First-principles data

Within SCAN+rVV10, the Mg_{Al} defect in Ta3AlC2 MAX phase (1 of 8 replaced) (remark: doubtful: it includes the strain energy of another functional's geometry) is found to have a substitution energy E_sub of 0.94 eV. Within DFT (r2SCAN), the As_{Sb} defect (site 3 of 3) in La2Ir3AgSb4 [C222] (1 of 12 replaced) is found to have a substitution energy E_sub of -0.11 eV. The Al_{Ni} defect (site 2 of 2) in Sc4CoNi3 [P4/mmm] (1 of 12 replaced) was studied in DFT-PBEsol, where its substitution energy E_sub equals 0.36 eV. W substituting for Ta (15-fold site) in Ta7Ni6 [R-3m] (1 in 28) was studied in DFT (r2SCAN), where its substitution energy E_sub equals 0.53 eV. Cr substituting for V (site 2 of 3) in V3RuNi3Si5 [R3m] (1 in 9) was studied in DFT-PBEsol, where its substitution energy E_sub equals 0.68 eV. The Nb_{Si} defect in orthorhombic platinum monosilicide [Pnma] (1 of 16 replaced) was studied in hybrid DFT (HSE06), where its substitution energy E_sub equals 1.48 eV. The Si_{C} defect (next to 2 Ta and 4 Ti) in TaTi4C5 [I4/m] (1 of 15 replaced) was studied in hybrid DFT (HSE06), where its substitution energy E_sub equals 3.98 eV. Within DFT (r2SCAN), the Ge_{Al} defect (next to 12 Sc) in Sc5Al3 [C2/m] (1 of 12 replaced) is found to have a substitution energy E_sub of -0.70 eV.